Calculated properties

## AcGaO3 in Pm-3m, cubic
hybrid DFT (HSE06) results
calculated minimum direct band gap: 5.04 eV

## CsSe3S3 in P-1, triclinic
hybrid DFT (HSE06) results
calculated minimum direct band gap: 2.15 eV

## Ca3SnO in P63/mmc, hexagonal
hybrid DFT (HSE06) results
calculated minimum direct band gap: 0.80 eV
calculated band gap including spin-orbit coupling: 0.71 eV

## Cs4TlPb2SbF12 in R-3, rhombohedral
hybrid DFT (HSE06) results
calculated minimum direct band gap: 4.43 eV
calculated band gap including spin-orbit coupling: 3.57 eV
crystal density: 5.42 g/cm³
energy above the lowest-energy combination of other phases: 31 meV atom⁻¹

## CdTa2F12 in P-1, triclinic
hybrid DFT (HSE06) results
calculated minimum direct band gap: 8.27 eV

## Sc3Ga5O12 in Ia-3d, cubic
hybrid DFT (HSE06) results
calculated minimum direct band gap: 5.45 eV

## chalcopyrite MgSnSb2
hybrid DFT (HSE06) results
calculated minimum direct band gap: 1.03 eV

## K4SnS4 in P-43n, cubic
hybrid DFT (HSE06) results
calculated minimum direct band gap: 3.82 eV